HSE06 run on ZnY4N3 (space group #194), neutral H at an interstitial site (H_i), 48 atoms/cell finished: D(E) averaged from about 0.4 eV below to about 0.4 eV above EF = 0.298 states/eV per atom
PBEsol run on GdSr2O4 (space group #55) finished: D(E) averaged from about 0.4 eV below to about 0.4 eV above EF = 0.421 states/eV per atom, modulus of rigidity (Hill average) = 43.36 GPa, Hill Young's modulus EH = 113.4 GPa, maximum site-projected spin moment = 6.609 μB, Hill-averaged Poisson ratio = 0.308, polycrystalline longitudinal sound velocity = 5.103 km s⁻¹
r2SCAN run on PtRhGe (space group #216) finished: D(E) averaged from about 0.4 eV below to about 0.4 eV above EF = 0.364 states/eV per atom
r2SCAN run on Fe5Cr4 (space group #139), vanadium substitutional on Cr, sublattice concentration 1/12 (remark: doubtful) finished: D(E) averaged from about 0.4 eV below to about 0.4 eV above EF = 0.602 states/eV per atom, spin polarization ratio near the Fermi energy = 7.34 %, net spin magnetic moment per cell = 35.78 μB, maximum site-projected spin moment = 2.676 μB
LDA run on CuRh2Hf (space group #123), neutral Hf-on-Cu antisite (Hf_Cu), 32 atoms/cell finished: D(E) averaged from about 0.4 eV below to about 0.4 eV above EF = 0.508 states/eV per atom
r2SCAN run on AlCu3Ca2Ge4 (space group #115), neutral O at an interstitial site (O_i), 30 atoms/cell finished: D(E) averaged from about 0.4 eV below to about 0.4 eV above EF = 0.277 states/eV per atom
r2SCAN+rVV10 run on SrPdAgGe2 (space group I-4m2), Co substituting for Pd, 1 in 5 finished: D(E) averaged from about 0.4 eV below to about 0.4 eV above EF = 0.429 states/eV per atom, spin polarization ratio near the Fermi energy = -4.76 %, net spin magnetic moment per cell = 1.756 μB, maximum site-projected spin moment = 1.851 μB
r2SCAN run on AgAu3 (space group #194), neutral Au vacancy (V_Au), 24 atoms/cell finished: D(E) averaged from about 0.4 eV below to about 0.4 eV above EF = 0.257 states/eV per atom
HSE06 run on MnFe4Si7 (space group #12), distant pair finished: D(E) averaged from about 0.4 eV below to about 0.4 eV above EF = 0.144 states/eV per atom, spin polarization ratio near the Fermi energy = 25.92 %, net spin magnetic moment per cell = 7.936 μB, maximum site-projected spin moment = 3.891 μB
r2SCAN+SOC run on Nb3V2C2N3 (space group P3m1), neutral Nb vacancy (site 3 of 3), 40-atom cell finished: D(E) averaged from about 0.4 eV below to about 0.4 eV above EF = 0.431 states/eV per atom
TM run on Ti5Sn3 (space group P63/mcm) finished: D(E) averaged from about 0.4 eV below to about 0.4 eV above EF = 0.902 states/eV per atom
SCAN+rVV10 run on Zr2GaSb3 (space group P-4m2), neutral Sb vacancy (9-fold site), 24-atom cell finished: D(E) averaged from about 0.4 eV below to about 0.4 eV above EF = 0.452 states/eV per atom
r2SCAN run on AlNb2C MAX phase, F substitutional on C (F_C), sublattice concentration 1/8 finished: D(E) averaged from about 0.4 eV below to about 0.4 eV above EF = 0.328 states/eV per atom
vdW-DF3-opt2 run on B2 TcV, Cd substitutional on Tc (Cd_Tc), sublattice concentration 1/16 finished: D(E) averaged from about 0.4 eV below to about 0.4 eV above EF = 0.652 states/eV per atom
PBEsol run on Ca5BaAs6 (space group #38) finished: D(E) averaged from about 0.4 eV below to about 0.4 eV above EF = 0.166 states/eV per atom, energy of mixing ΔE_mix (reference states: CaAs and BaAs, both in space group P-62m) = 36.29 meV/atom
HISS run on Al8Ni (space group #139), neutral Al vacancy (V_Al) (next to 10 Al and 2 Ni), 27 atoms/cell (remark: doubtful) finished: D(E) averaged from about 0.4 eV below to about 0.4 eV above EF = 0.368 states/eV per atom
MVS run on Pt3B (space group #182), O substitutional on B (O_B), sublattice concentration 1/6 finished: D(E) averaged from about 0.4 eV below to about 0.4 eV above EF = 0.481 states/eV per atom
PBEsol run on ordered La4As2.5P0.5 (space group #82), K substitutional on La (K_La) (9-fold site), sublattice concentration 1/16 finished: D(E) averaged from about 0.4 eV below to about 0.4 eV above EF = 0.769 states/eV per atom
TM run on Heusler SnCo2Mn, Ga substitutional on Co (Ga_Co), 12.5% Ga-doped finished: D(E) averaged from about 0.4 eV below to about 0.4 eV above EF = 0.342 states/eV per atom, spin polarization ratio near the Fermi energy = 40.70 %, net spin magnetic moment per cell = 20.51 μB, maximum site-projected spin moment = 3.268 μB
HSE06 run on Bi2PtSc6 (space group #157), neutral Pt self-interstitial (Pt_i), 27 atoms/cell finished: D(E) averaged from about 0.4 eV below to about 0.4 eV above EF = 0.663 states/eV per atom
PBEsol run on Mo3N2 (space group #166) finished: D(E) averaged from about 0.4 eV below to about 0.4 eV above EF = 0.533 states/eV per atom
HSE06 run on Ru8Nb3TaTi4 (space group #166), W substitutional on Ti (W_Ti) (site 1 of 2), 25% W-doped finished: D(E) averaged from about 0.4 eV below to about 0.4 eV above EF = 0.418 states/eV per atom
rMS-RPBEl run on Ni3Co3Si4 (space group #25) finished: D(E) averaged from about 0.4 eV below to about 0.4 eV above EF = 0.570 states/eV per atom, spin polarization ratio near the Fermi energy = -16.53 %, maximum site-projected spin moment = 1.084 μB
HSE06 run on In5Ag8Ni (space group #6) finished: D(E) averaged from about 0.4 eV below to about 0.4 eV above EF = 0.275 states/eV per atom
r2SCAN run on In5PtZr (space group #123), Ag substitutional on In (Ag_In) (11-fold site), sublattice concentration 1/20 finished: D(E) averaged from about 0.4 eV below to about 0.4 eV above EF = 0.388 states/eV per atom
r2SCAN run on ordered InTe0.5Se0.5 (space group #166) finished: D(E) averaged from about 0.4 eV below to about 0.4 eV above EF = 0.462 states/eV per atom
OFR2 run on AgCu2BiSe4 (space group Fmm2) finished: D(E) averaged from about 0.4 eV below to about 0.4 eV above EF = 0.608 states/eV per atom
MS-PBEl run on HfRh3Ge2 (space group P63/mmc), Ta substituting for Hf, 1 in 6 finished: D(E) averaged from about 0.4 eV below to about 0.4 eV above EF = 0.314 states/eV per atom
r2SCAN+D3(BJ)-ATM run on AlZr2HfN (space group #63) finished: D(E) averaged from about 0.4 eV below to about 0.4 eV above EF = 0.517 states/eV per atom, energy of mixing ΔE_mix (reference states: Hf3AlN and Zr3AlN, both in space group Cmcm) = 2.950 meV/atom
HSE06 run on Pd5Y2Si2 (space group #123) finished: D(E) averaged from about 0.4 eV below to about 0.4 eV above EF = 0.255 states/eV per atom
TM run on Zr2Ti2Al3 (space group Cmmm) finished: D(E) averaged from about 0.4 eV below to about 0.4 eV above EF = 0.672 states/eV per atom
HSE06 run on ordered Sn0.5Ge0.5 (space group #8), P substitutional on Ge (P_Ge) (next to 2 Ge and 2 Sn), sublattice concentration 1/18 finished: D(E) averaged from about 0.4 eV below to about 0.4 eV above EF = 0.101 states/eV per atom